Calculated properties

| Crystal | Case | Method | d(Al_ads–Pt_surf), shortest [Å] | d(C_ads–Pt_surf), shortest [Å] | d_Al–C of the adsorbed species [Å] | Largest C-C bond length inside the adsorbate [Å] | Maximum Al-O bond length within the adsorbate [Å] | d_C–O of the adsorbed species [Å] |
|---|---|---|---|---|---|---|---|---|
| Al(acac)(CH3)* on Pt(111) | acac: acetylacetonate | rev-vdW-DF2 | 2.47 | 2.14 | 2.30 | 1.49 | 1.83 | 1.30 |